r2SCAN+rVV10 predicts that H4N2SO2 in Fdd2 has a shear modulus of 12.4 GPa, a Young's modulus of 31.4 GPa, a Poisson ratio of 0.26, a density of 1.94 g/cm³, a hydrostatic bulk modulus of 21.4 GPa and a universal anisotropy index of 0.37. In experiments on it, the density is 1.807 g/cm³.
r2SCAN gives Sr2SiO4 in Fddd, #70 a shear modulus of 30.4 GPa, a Young's modulus of 82.3 GPa, a Poisson ratio of 0.35, a density of 4.20 g/cm³, a hydrostatic bulk modulus of 90.6 GPa and a universal anisotropy index of 2.4. Experimentally, Sr2SiO4 (phase not stated) has a density of 4.5 g/cm³.
r2SCAN gives ZrAuSn2 in P4/nmm, #129 a shear modulus of 43.5 GPa, a Young's modulus of 114 GPa, a Poisson ratio of 0.31, a density of 10.1 g/cm³, a hydrostatic bulk modulus of 102 GPa and a universal anisotropy index of 0.20.
r2SCAN gives Y3ZrO6 in R-3, #148 a shear modulus of 61.8 GPa, a Young's modulus of 163 GPa, a Poisson ratio of 0.32, a density of 5.21 g/cm³, a hydrostatic bulk modulus of 152 GPa and a universal anisotropy index of 0.31.
r2SCAN predicts that La4As2O3S6 in Iba2, #45 has a shear modulus of 24.0 GPa, a Young's modulus of 61.5 GPa, a Poisson ratio of 0.28, a density of 4.58 g/cm³, a hydrostatic bulk modulus of 45.6 GPa and a universal anisotropy index of 0.82.
r2SCAN+U predicts that NaVO2 in C2/m, #12 has a shear modulus of 83.3 GPa, a Young's modulus of 205 GPa, a Poisson ratio of 0.23, a density of 4.21 g/cm³, a hydrostatic bulk modulus of 125 GPa and a universal anisotropy index of 0.31.
r2SCAN+rVV10 predicts that SrZnCl4 in I41/a, #88 has a shear modulus of 16.1 GPa, a Young's modulus of 42.6 GPa, a Poisson ratio of 0.32, a density of 3.28 g/cm³, a hydrostatic bulk modulus of 40.2 GPa and a universal anisotropy index of 0.17.
r2SCAN predicts that CaIrIn6 in P4/mmm, #123 has a shear modulus of 22.9 GPa, a Young's modulus of 61.2 GPa, a Poisson ratio of 0.33, a density of 7.61 g/cm³, a hydrostatic bulk modulus of 61.7 GPa and a universal anisotropy index of 0.06.
r2SCAN gives Nb2MoZn in P4/mmm, #123 a shear modulus of 78.4 GPa, a Young's modulus of 206 GPa, a Poisson ratio of 0.31, a density of 8.79 g/cm³, a hydrostatic bulk modulus of 183 GPa and a universal anisotropy index of 0.09.
r2SCAN predicts that CaRu2Ga2C in P4/mmm, #123 has a shear modulus of 94.4 GPa, a Young's modulus of 234 GPa, a Poisson ratio of 0.24, a density of 7.04 g/cm³, a hydrostatic bulk modulus of 144 GPa and a universal anisotropy index of 0.53.
r2SCAN predicts that La4RuPd3 in Pmm2 has a shear modulus of 18.5 GPa, a Young's modulus of 50.9 GPa, a Poisson ratio of 0.38, a density of 8.11 g/cm³, a hydrostatic bulk modulus of 68.9 GPa and a universal anisotropy index of 1.1.
r2SCAN gives BiAlCrO6 in P42nm, #102 a shear modulus of 89.6 GPa, a Young's modulus of 235 GPa, a Poisson ratio of 0.31, a density of 6.71 g/cm³, a hydrostatic bulk modulus of 207 GPa and a universal anisotropy index of 1.4.
r2SCAN+rVV10 predicts that C16H12FeN6S4 in P21/c, #14 has a shear modulus of 7.6 GPa, a Young's modulus of 19.4 GPa, a Poisson ratio of 0.28, a density of 1.67 g/cm³, a hydrostatic bulk modulus of 13.3 GPa and a universal anisotropy index of 1.2.
r2SCAN+rVV10 gives C2H2ClN3 in Pca21, #29 a shear modulus of 9.2 GPa, a Young's modulus of 23.4 GPa, a Poisson ratio of 0.27, a density of 1.84 g/cm³, a hydrostatic bulk modulus of 14.0 GPa and a universal anisotropy index of 4.4.
r2SCAN predicts that Zr5Pb3As in P63/mcm, #193 has a shear modulus of 66.4 GPa, a Young's modulus of 166 GPa, a Poisson ratio of 0.25, a density of 9.56 g/cm³, a hydrostatic bulk modulus of 108 GPa and a universal anisotropy index of 0.04.
r2SCAN predicts that Sr2MgZn2Sn2(PO4)4 in P1, #1 has a shear modulus of 27.1 GPa, a Young's modulus of 68.2 GPa, a Poisson ratio of 0.26, a density of 4.02 g/cm³, a hydrostatic bulk modulus of 46.2 GPa and a universal anisotropy index of 0.41.
r2SCAN+U predicts that MgMn2GaO6 in P1 has a shear modulus of 88.2 GPa, a Young's modulus of 230 GPa, a Poisson ratio of 0.31, a density of 5.09 g/cm³, a hydrostatic bulk modulus of 196 GPa and a universal anisotropy index of 0.35.
r2SCAN predicts that Sr3NiZn3 in C2/m, #12 has a shear modulus of 12.1 GPa, a Young's modulus of 32.1 GPa, a Poisson ratio of 0.33, a density of 4.59 g/cm³, a hydrostatic bulk modulus of 29.7 GPa and a universal anisotropy index of 0.77.
r2SCAN predicts that PrPdGa in Pnma, #62 has a shear modulus of 22.1 GPa, a Young's modulus of 61.4 GPa, a Poisson ratio of 0.39, a density of 8.27 g/cm³, a hydrostatic bulk modulus of 89.0 GPa and a universal anisotropy index of 0.73.
r2SCAN+rVV10 gives CsBaAsS4 in Pnma, #62 a shear modulus of 11.3 GPa, a Young's modulus of 29.4 GPa, a Poisson ratio of 0.30, a density of 3.82 g/cm³, a hydrostatic bulk modulus of 24.3 GPa and a universal anisotropy index of 1.4.
r2SCAN gives La5Rh4 in Pnma a shear modulus of 15.4 GPa, a Young's modulus of 43.0 GPa, a Poisson ratio of 0.40, a density of 8.21 g/cm³, a hydrostatic bulk modulus of 69.1 GPa and a universal anisotropy index of 0.14.
r2SCAN predicts that La3RuPt2Sn3 in P-62m has a shear modulus of 41.4 GPa, a Young's modulus of 109 GPa, a Poisson ratio of 0.32, a density of 9.88 g/cm³, a hydrostatic bulk modulus of 100 GPa and a universal anisotropy index of 0.08.
r2SCAN+rVV10 gives BaLaPt2Sb2 in P-3m1, #164 a shear modulus of 30.5 GPa, a Young's modulus of 81.1 GPa, a Poisson ratio of 0.33, a density of 9.20 g/cm³, a hydrostatic bulk modulus of 74.7 GPa and a universal anisotropy index of 0.56.
r2SCAN predicts that BaNiIrZn in R3m, #160 has a shear modulus of 24.1 GPa, a Young's modulus of 65.7 GPa, a Poisson ratio of 0.36, a density of 8.62 g/cm³, a hydrostatic bulk modulus of 74.6 GPa and a universal anisotropy index of 8.2.